Calculated properties

1. a-TiO2, reaction Ti-O + H2S → Ti-SH + H-O of one molecule with one Ti-O bond, at one 2.17 Å bond picked as typical, with the attacked Ti bonded to 6 O, and the leaving O to 3 Ti at angles of 102° and 112° to the bond, with the molecule beside it, before it reacts: r2SCAN+rVV10 (remark: a learned potential made the glass; other bonds change too) separation between the Ti under attack and the departing O 3.02 Å, Ti···S separation of the attacked centre and the guest molecule's S 3.01 Å, distance between the attacking molecule's sulfur and the transferring hydrogen 1.34 Å, separation between the departing oxygen and the hydrogen being transferred 1.81 Å